First-principles data

| compound | space group | case | theory | result |
|---|---|---|---|---|
| tetragonal RhAuCu2 | P4/mmm, #123 | neutral antisite rhodium on the gold sublattice, 32-atom cell | SG4 | density of states within about 0.4 eV of the Fermi level 1.079 states/eV per atom |
| orthorhombic NiMoO4(110) | Cmcm, #63 | 14.1 Å film | hybrid DFT (HSE06) | surface energy 2.23 J/m2 |
| orthorhombic Cu2BSe3(100) | Cmc21, #36 | 5.5 Å film | PET-OMAD-S (machine-learned potential) | surface energy 0.41 J/m2 |
| InGaP2 | P3m1 | - | DFT (r2SCAN) | energy of formation -0.40 eV/atom |
| tetragonal Cs2GeCl5I | I4mm, #107 | - | mBEEF | mean electron mass 0.63 m_e |
| tetragonal Ta2Mo | I4/mmm, #139 | - | SevenNet-l3i5 (machine-learned potential) | energy of formation -0.11 eV/atom |
| hexagonal CaCu2Zn9 | P6/mmm, #191 | - | DFT (r2SCAN) | density of states within about 0.4 eV of the Fermi level 0.240 states/eV per atom |
| CoCu2Al4 | R-3m | neutral Co-on-Cu antisite, 28-atom cell | DFT (r2SCAN) | density of states within about 0.4 eV of the Fermi level 0.418 states/eV per atom; spin polarisation near the Fermi level -24.87 %; net spin moment of the cell 4.774 μB; largest spin moment on one atom 1.169 μB |